DFT results

[DD-r²SCAN] ferroelectric orthorhombic hafnium dioxide, Si-Sc pair (Si(Hf)–Sc(Hf)), most stable geometry for each charge state (remark: not checked against measurements): relaxation volume (charge -2, Fermi level at the valence band top) = 4.8 Å³, relaxation volume (charge -2, Fermi level at the conduction band bottom) = 1.2 Å³
[r²SCAN+rVV10] dicobalt hexacarbonyl tert-butylacetylene adsorbed on Si(111), with one Cl on each top Si atom, adsorbed as the whole molecule, 0.87 per square nanometre: deformation energy of the surface = 0.01 eV, deformation energy of the adsorbate = 0.00 eV, interaction energy of the deformed adsorbate and surface = -0.69 eV, nonlocal dispersion term of the adsorption energy = -0.57 eV